LDA run on NOTi10 (space group #2), uniaxial strain ∥ [001]: +1% finished: density of states within about 0.4 eV of the Fermi energy = 0.923 states/eV per atom
EAM (force field) run on CoTa7 (space group #200) finished: average volume per atom = 18 Å3/atom
rev-vdW-DF2 run on PdSnSe4 (space group P21/c) (remark: doubtful: it relaxed to a cell whose proportions differ from the given one's by over 8%) finished: speed of sound (shear waves, polycrystal) = 1.312 km s⁻¹, Debye temperature derived from elastic moduli = 152.2 K
r2SCAN run on FeLaSe3 (space group #62), spin-polarized, FM finished: average volume per atom = 24 Å3/atom